Computed values

Within r2SCAN+rVV10, a free-standing (101) slab of nonpolar orthorhombic (Pbcn) Hf0.5Zr0.5O2 with 8 cation layers (indices based on a 4.9 × 5.7 × 5.2 Å unit cell, layered Hf/Zr ordering, 2 adsorbed H2O per face, 41 Å² surface cell) (remark: not checked against measurements; it may have no barrier to the lower form; sensitive to the arrangement of H; only metastable) is found to have an interlayer spacing between cation layers 7 and 8 (numbered from the surface with the higher vacuum level) of 1.665 Å.